Calculated properties

At the r2SCAN+rVV10 level, an unsupported 6-cation-layer (001) slab cleaved from ferroelectric o-HfO2 (Pca21) (c is the polar axis, 1 O per 26 Å² exchanged for Cl on each surface (2 Cl per O), faces assigned from the as-cleaved polarization) (remark: not checked against measurements; the film left that phase as it relaxed, and what it became depends on the search) shows an excess normal force per unit width per face along the 5.01 Å cell edge (positive in tension) of -8.42 N/m, a surface excess stress per side of the slab, at right angles to the 5.01 Å cell axis (negative if compressive) of -6.26 N/m and an absolute in-plane excess shear stress per surface parallel to the 5.01 Å cell edge of 0.41 N/m.